First-principles data

TaIr (Cmcm, orthorhombic) | r²SCAN | lattice constant a: 2.954 Å | lattice constant b: 10.10 Å | lattice constant c: 4.398 Å | density: 18.90 g/cm³ | mean distance to the nearest neighbour: 2.617 Å
CuGeP₂ (I4̄2d, tetragonal) | r²SCAN | lattice constant a: 5.324 Å | lattice constant c: 10.49 Å | density: 4.427 g/cm³ | mean distance to the nearest neighbour: 2.272 Å | shortest distance from Ge to its first shell of neighbours: 2.341 Å | longest distance from Ge to its first shell of neighbours: 2.341 Å
V₂Ru (P3̄m1, trigonal) | r²SCAN | lattice constant a: 4.210 Å | lattice constant c: 5.154 Å | density: 8.518 g/cm³ | mean distance to the nearest neighbour: 2.555 Å
MgCd₂Hg₃Te₆ (P3m1, trigonal) | r²SCAN | lattice constant a: 4.638 Å | lattice constant c: 22.62 Å | density: 6.370 g/cm³ | mean distance to the nearest neighbour: 2.831 Å
Pd₅SnGe (P4/mmm, tetragonal) | r²SCAN | lattice constant a: 4.016 Å | lattice constant c: 6.987 Å | density: 10.66 g/cm³ | mean distance to the nearest neighbour: 2.596 Å
K₃RbGe₂As₄ (Cm, monoclinic), -1% uniaxial deformation along [100] | r²SCAN | lattice constant a: 15.11 Å | lattice constant b: 6.582 Å | lattice constant c: 7.114 Å | density: 3.415 g/cm³ | mean distance to the nearest neighbour: 2.850 Å | shortest distance from Rb to its first shell of neighbours: 3.469 Å
CdI2-type hafnium disulphide, +0.75% isotropic strain within the (0001) plane | r2SCAN+D3(BJ) | lattice constant a: 3.647 Å | lattice constant c: 5.845 Å | density: 5.984 g/cm³ | mean distance to the nearest neighbour: 2.540 Å | shortest distance from Hf to its first shell of neighbours: 2.540 Å | longest distance from Hf to its first shell of neighbours: 2.540 Å; vs experimental value: unstrained HfS2 (1T, P-3m1): a = 3.63 Å; unstrained HfS2 (hexagonal, P-3m1): density 6 g/cm³
Ca₃PbS₄ (P4/mmm, tetragonal), at p = 4 GPa | r²SCAN | lattice constant a: 4.008 Å | lattice constant c: 11.33 Å | density: 4.156 g/cm³ | mean distance to the nearest neighbour: 2.797 Å | shortest distance from Pb to its first shell of neighbours: 2.834 Å | longest distance from Pb to its first shell of neighbours: 2.904 Å